crystal; symmetry; case; functional; remark; result
F7InLuSc; Immm; -; HSE06; -; median energy of the optical transitions 10.13 eV
Ge2LaNiRu; I-4m2; (100) surface plane, 8.1 Å thick; optB88-vdW; doubtful: the cells may differ in a second way, such as a distortion that only some of them made, so their differences needn't come from the stated change; work function 3.87 eV
AlB2-type YB2; P6/mmm; Pt substituting for Y, 1 in 18; AM05; doubtful: it includes the strain energy of another functional's geometry; substitution energy 1.85 eV
Co4CuNi; R3; neutral interstitial C (C_i), vs. pure elements, 24 atoms/cell; SevenNet-l3i5 (machine-learned potential); -; formation energy 0.88 eV
ordered Ga0.5Al0.5P0.75As0.25; P3m1; neutral antisite P on the Al sublattice (PAl) (next to 4 P), vs. pure elements, 32 atoms/cell; r2SCAN+D3(BJ); doubtful: it includes the strain energy of another functional's geometry; formation energy 3.23 eV
TaNb6C3N4; Cm; neutral Ta-on-Nb antisite (site 6 of 6), 42-atom cell, from the pure elements; PET-OMAD-S (machine-learned potential); -; formation energy -0.05 eV
CVZr2; P63/mmc; (11-20) surface plane, 4.8 Å thick; PBEsol; -; "density of states within about 0.2 eV of the Fermi level 0.858 states/eV per atom; largest spin moment on one atom 0.000 μB"
NaLa2TlSe2S2; P2/m; -; PBEsol; -; volume 28.4 Å³ per atom